- α-cristobalite SiO₂(101) surface with 4.9 single silanol groups per nm², C atom (in a molecule with no bond to the surface; bonded to 3 H and N; one of 4 alike) of intact adsorbed Zr(NEtMe)4, 0.61 nm⁻² coverage: PBEsol ΔSCF on r²SCAN+rVV10 geometries (remark: its lab check passed, but had no case like this; at best metastable, as a reacted form is lower) C 1s binding energy (referenced to the vacuum level of the adsorbate-free surface, calibrated to one measured line) 290.82 eV
- an adlayer of CN on Al-terminated NiAl(100), 1.0 nm² cell: RPBE//rev-vdW-DF2 (remark: not checked against measurements) Ē_f per adsorbate (θ = 1.0 nm⁻², zero of energy: CH₄(g), NH₃(g), H₂(g)) 2.19 eV, Ē_f per adsorbate (θ = 3.0 nm⁻², zero of energy: CH₄(g), NH₃(g), H₂(g)) 2.31 eV, Ē_f per adsorbate (θ = 4.0 nm⁻², zero of energy: CH₄(g), NH₃(g), H₂(g)) 2.28 eV, Ē_f per adsorbate (θ = 6.0 nm⁻², zero of energy: CH₄(g), NH₃(g), H₂(g)) 2.35 eV, Ē_f per adsorbate (θ = 7.0 nm⁻², zero of energy: CH₄(g), NH₃(g), H₂(g)) 2.39 eV, Ē_f per adsorbate (θ = 8.0 nm⁻², zero of energy: CH₄(g), NH₃(g), H₂(g)) 2.51 eV
- PtSi (space group Pnma, orthorhombic), MnP prototype, b < a < c setting, [100] tensile loading, other stresses relaxed to zero: RPBE (remark: not checked against measurements; in r2SCAN the structure is unstable, or nearly so, even before it's strained; earlier instabilities weren't tested) ε_eng at peak tensile stress 12.5 %
- TiN (space group Fm-3m), cleavage through a sheet of Si on Ti sites in the (100) plane, 2.79 Si per nm² or 1 per 4 primitive cells of the plane, neutral cell, cut between atomic planes 2.12 Å apart, with Ti and N outermost on both sides: r²SCAN (remark: not checked against measurements) relaxed ΔW_sep per Si atom (bulk-to-surface E_seg, negative if embrittling) 0.09 eV, relative change in relaxed cleavage energy compared with the pristine crystal 1.3 %, relaxed W_sep (total for the two surfaces) 3.00 J/m²
- 4H-SiC (space group P6₃mc, hexagonal), complex formed by Si-site Be and C-site N, 4H polytype, charge 0, spin 1/2, on the hexagonal site of C and the hexagonal site of Si, about Cs symmetry, nucleus: C with 1 Be at 1.81 Å and 3 Si at 1.85 to 1.87 Å, 3.17 Å from the atom with the most spin, mean of 2 alike: PBEsol on HSE06 geometries ¹³C Fermi contact term a 8.99 MHz, dipolar ¹³C hyperfine coupling constant T (A∥ = a_iso + 2T) 6.89 MHz, local spin population from Voronoi analysis 0.066 electrons
- amorphous ternary oxide containing indium and gallium in a mole ratio of 3 to 1, In atom (bonded to 6 O; 3.62 Å from the defect) at an O vacancy with one H 3.6 Å away (charge -1; as H on metal; the missing O was bonded to 3 In and 1 Ga; the metals nearest to the vacant site are Ga at 1.3 Å, In at 1.7 Å, In at 2.6 Å, In at 2.6 Å and In at 3.7 Å): LAK on r²SCAN geometries (remark: such values missed their lab check, which had only other elements; a learned potential made the glass; metals trap two of the electrons, and in HSE06 such forms are almost never as stable as charge +1) nuclear quadrupole interaction constant C_Q(¹¹⁵In) -121 MHz
- unpassivated clean GaSb(110) surface, neutral Si atom on Sb's site, surface cell area 1.58 nm²: r²SCAN+rVV10 (remark: this method missed its lab check) E_seg (layer 6 → top layer), negative if favorable 0.48 eV, E_seg(6→2), negative = favourable 0.01 eV, segregation energy, 6th atomic layer → 3rd atomic layer (negative = favourable) 0.06 eV, fourth-layer segregation energy, referenced to the sixth layer, negative if favourable -0.01 eV
- bond scission of adsorbed CH₂CHCH₂ that gives CH₂CHCH* and H* on iridium (100): rev-vdW-DF2 (remark: this method missed its lab check) reaction barrier measured from the adsorbed reactant 0.31 eV
- the aqueous oxidation of the In-P bond of In(OH)2(H2O)-PH2 (a cluster model of InP) by H2O2 with H3O⁺, 3 further explicit waters, etchant at 1 mol/L, its parts already together, multistep oxidation: ωB97M-V/SMD//B3LYP-D4 (remark: this method missed its lab check; probably too high, as this functional overestimates saddles with a long O-O bond; the metal has fewer neighbors than in many solids, so may react far more easily than its film; the metal may hold too few waters; ωB97M-V's barriers on metals are below measured ones) gas-phase electronic contribution to the activation free energy at 25 °C 101.5 kJ mol⁻¹, implicit-solvent correction to the activation free energy at 25 °C 23.1 kJ mol⁻¹, ΔZPVE term in ΔG‡ (25 °C) -11.9 kJ mol⁻¹, thermal enthalpy correction to ΔG‡ (excluding ZPE) at 25 °C 2.7 kJ mol⁻¹, entropic component of the activation free energy (−TΔS, 25 °C) -5.7 kJ mol⁻¹
- InGaZnO₄ (amorphous), reaction Ga-O + HCl → Ga-Cl + H-O of one molecule with one Ga-O bond, single reaction site chosen for low ETS and low E_product, 1.91 Å bond, first shell of attacked Ga: 5 O, of leaving O: 3 Ga, θ at O = 125° and 131° relative to the bond: PBE0-D3(BJ) on r²SCAN+rVV10 geometries (remark: a learned potential made the glass) calculated supercell bandgap at the Γ point prior to insertion of the molecule 3.42 eV
- interstitial O near the interface of amorphous Al2O3 on bixbyite In2O3(001), 2.7 Å into the amorphous Al2O3 from interface 2, bonded to 1 Al + 1 In + 1 O at charge +2, bonded to 3 Al at charge -2: HSE (remark: one site in one model; shallow levels aren't counted; its depth differs with its charge) equilibrium charge state (EF at the VBM of bixbyite-phase In₂O₃) 2 e, energetically favoured charge state with the Fermi level at the CB edge of bixbyite-phase In₂O₃ 0.00 e
- HfZrO₄ (space group Pc, monoclinic), complex formed by O-site N and Hf-site Ti, polar orthorhombic phase, Hf and Zr in alternate (001) planes, charge +1, at a 3-fold site of O, C1 symmetry, local vibrational mode: the only one, mainly a stretch of O-N: RPBE at r²SCAN's lattice (remark: its lab check passed, but had no case like this; may lie within the host's longitudinal optical band) harmonic wavenumber 805 cm^-1
- adsorbate-free Ta (110) facet, Cl atom (bonded to 3 Ta of the surface; one of 2 alike) of reacted SiHCl3 (split into ClSi (on Ta), H (on Ta) and 2 × Cl (on Ta)), 0.81 nm⁻² coverage: r²SCAN ΔSCF on r²SCAN+rVV10 geometries (remark: its lab check passed, but had no case like this; other products may be lower) Cl 2p3/2 binding energy (referenced to the Fermi level, calibrated to one measured line) 199.63 eV
- gaseous NbF5(AsH3), name: (arsine)pentafluoroniobium: binary-encounter-Bethe (BEB) theory on G0W0 levels//ωB97X-D3(BJ) (remark: not checked against measurements) total electron-impact ionization cross section at 100 eV 14.2 Å², total electron-impact ionization cross section at 200 eV 12.5 Å², total electron-impact ionization cross section at 500 eV 8.02 Å², total electron-impact ionization cross section at 1000 eV 5.04 Å²
- fluorinated anatase TiO₂(101) surface bearing 10.3 F per nm², reaction Ti(NH3)* + NH3(g) → Ti(NH3)2* at a top Ti atom (originally bonded to 4 O and 2 F), surface unit cell of 1.16 nm²: HSE06-D3(BJ)//r²SCAN+rVV10 (remark: not checked against measurements; a state may be metastable) ligand uptake energy (negative = exothermic) -0.67 eV
- Zr at the Σ13 (510)[001] symmetric tilt grain boundary in fcc Cu, solute coverage of one atom per 0.98 nm²: RPBE (remark: the same calculation in r2SCAN missed its lab check) lowest segregation energy, referenced to a substitutional site in bulk Cu (negative values favour segregation) -1.50 eV
- Ti3SiC2 (space group P63/mmc), Ca on Ti's site, the lowest of the inequivalent sites: r²SCAN Ca Bader charge 1.30 e, atomic magnetic moment of calcium 0 μ_B, defect relaxation volume 12.4 Å^3, d_min(Ca-C) 2.44 Å, d_min(Ca-Si) 2.89 Å, d_min(Ca-Ti) 3.14 Å
- In4AsP3 (space group P-43m), I on P's site, an ordered alloy: HSE (remark: a further charge may be stable) most positive stable charge state 2 e, q_min (lowest stable charge state) 0.00 e
- C (space group Fd-3m), O on C's site next to Sn on C's site, in its lowest form at each charge: HSE thermodynamic transition level ε(+1/0) relative to the valence band maximum at a hydrostatic volumetric strain of -1.5% 1.517 eV, thermodynamic transition level ε(+1/0) relative to the valence band maximum at a hydrostatic volumetric strain of +1.5% 1.543 eV, charge transition level ε(+1/0) relative to the VBM at -2% biaxial strain in the (001) plane, most favorable defect orientation 1.077 eV, charge transition level ε(+1/0) relative to the VBM at +2% biaxial strain in the (001) plane, most favorable defect orientation 1.175 eV, (+1/0) charge transition level above the VBM at -1% strain under uniaxial stress along [110], most favorable defect orientation 1.352 eV, (+1/0) charge transition level above the VBM at +1% strain under uniaxial stress along [110], most favorable defect orientation 1.443 eV
- surface reaction AlI₃(ads) → AlI₂(ads) + I(ads) on Al/Sc-terminated Al₃Sc(111) initially covered with N(CH₃)₂ at 4.3 per nm², 1.16 nm² surface supercell: rev-vdW-DF2 (remark: this method missed its lab check on clean surfaces' barriers; the layer rearranges into a higher form than its reference, and a lower one may exist; any barrier to entering the layer is left out) apparent activation barrier, referenced to the gas-phase reactant -0.07 eV
- InN (space group P6₃mc, hexagonal), WZ, (101̄0)[1̄21̄0] shear loading, other σij = 0: RPBE shear component of the Cauchy stress at an imposed shear strain of 1.4% 0.74 GPa, shear component of the Cauchy stress at an imposed shear strain of 3.5% 1.84 GPa, shear component of the Cauchy stress at an imposed shear strain of 7% 3.61 GPa, shear component of the Cauchy stress at an imposed shear strain of 10.5% 5.22 GPa, shear component of the Cauchy stress at an imposed shear strain of 14% 6.65 GPa, shear component of the Cauchy stress at an imposed shear strain of 17.5% 7.76 GPa
- (111)-oriented bixbyite In₂O₃ with a bare surface, Cl atom (bonded to 2 In of the surface) of reacted SiH2Cl2 (split into ClH2Si (on O) and Cl (on In)), 0.56 nm⁻² coverage: r²SCAN+rVV10 (remark: other products may be lower) closest Cl–In contact distance to the surface 2.67 Å, largest Cl(adsorbate)–In(surface) bond distance 2.71 Å, vertical distance above the highest heavy atom of the adsorbate-free surface 0.9 Å
- zinc-blende ZnS (space group F-43m), Cr on Zn's site, net spin 4 μB at charge 0 and 5 μB at charge -1: DD-r²SCAN (0/-1) defect level above the top of the valence band 2.92 eV, (0/-1) defect level below the bottom of the conduction band 1.02 eV [experiment: ZnS (phase not stated): defect level above the valence band = 2.78 eV (for Cr, single acceptor (0/-), optical value)]
- Rh (space group Fm3̄m, cubic), Cl randomly substituted for Rh, defect-to-lattice-site ratio 2.9:100: GGA-PBEsol closest Cl···Cl contact 2.82 Å, minimum Cl–Rh nearest-neighbor distance 2.26 Å, closest Rh···Rh contact 2.57 Å
- out-diffusion of B at the ferromagnetically ordered Ni(100) surface, B areal density 1.8 nm⁻², from the energetically preferred site 2.15–4.3 Å below the surface to that in the top 2.15 Å: BEEF-vdW + harmonic transition-state theory on rescaled rev-vdW-DF2 geometries and vibrations (remark: not checked against measurements; a whole plane shifted sideways, so it may depend on the slab's size; the saddle leads to a state with a displaced host atom) base-10 logarithm of the rate constant in s⁻¹ at 200 °C 4.3, base-10 logarithm of the rate constant in s⁻¹ at 300 °C 5.9, base-10 logarithm of the rate constant in s⁻¹ at 400 °C 7.0
- the aqueous equilibrium [SiO2(OH)2]²⁻ + C7H6O3 ⇌ [SiO(C7H4O3)(OH)2]²⁻ + H2O, ligand, in any protonation state: salicylate: ωB97M-V/SMD//B3LYP-D4 with 12 explicit outer waters plus a DLPNO-CCSD(T) correction found without them (remark: not checked against measurements, and ωB97M-V/SMD's mean absolute error on binding constants is 2.5 log units) log10 equilibrium constant (25 °C) 6.4
- intermediate in the aqueous cleavage of the Si-O bond of Si(SiH3)3-OH (a cluster model of silicon) by water, 3 further explicit waters, in pure water, associative path; at this point: adduct: ωB97M-V/SMD//B3LYP-D4 Wiberg bond index of the Si–O bond to the leaving group 0.62, central Si atomic charge (IAO) 0.76 e, q_IAO(leaving O) -0.87 e
- reactant complex of the gas-phase protolysis Sc(MeCp)3 + N2H4 → Sc(NH2NH)(MeCp)2 + MeCpH, singlet; MeCpH: 1-methylcyclopentadiene: ωB97X-D3(BJ) entropy change from the isolated reactants at 298 K and 1 bar -164.6 J/(mol K), Hirshfeld partial charge summed over the first reactant's atoms -0.17 e
- perovskite SrHfO₃ with 1 Zn_Hf and 2 Ta_Hf substitutions in 8 formula units, most stable configuration found, fully relaxed, P1̄ symmetry, pseudocubic a ≤ b ≤ c: r²SCAN+rVV10 (remark: this method missed its lab check) polar soft-mode frequency ωSM along a 207 cm^-1, soft-mode frequency along the b axis 188 cm^-1, frequency of the soft mode polarized along c 188 cm^-1, soft-mode fraction of the ionic dielectric constant along a 0.12, relative contribution of the soft mode to the lattice dielectric constant along b 0.10, fraction of the c-axis ionic permittivity due to the soft mode 0.13
- α-Ga2O3 (R-3c) with Nb on 1.56% of the Ga sites (6.5×10²⁰ cm⁻³), periodic array of neutral dopants, at the undoped r2SCAN lattice, no spin-orbit coupling: r²SCAN (remark: the same calculation in HSE06 missed its lab check; dopant states pin the Fermi level, so the carrier count is an estimate) calculated shift in bandgap energy from the undoped to the doped crystal (host-like band edges) 0.067 eV
- GaAs, complex formed by As-site S and a Ga monovacancy, charge 0, spin 1, about Cs symmetry, nucleus: S with 3 Ga at 2.37 Å, part of the defect, 4.01 Å from the atom with the most spin: r²SCAN on HSE06 geometries (remark: the ground state is unsure) ³³S NQCC 18.7 MHz, local spin population from Voronoi analysis 0.012 electrons
- bare (111)-oriented Al, band of the Al-F stretch of F bonded to Al and Mo (mixed with the Mo-F stretch of F bonded to Mo; the higher in wavenumber of 2 such; one mode per cell) at the reacting site after the step MoF6 → MoF5* + F*, 1.1 nm² supercell: GGA-PBEsol (remark: not checked against measurements; the product may have lower forms) per-cell infrared absorption intensity for light polarized normal to the surface 0.6 km/mol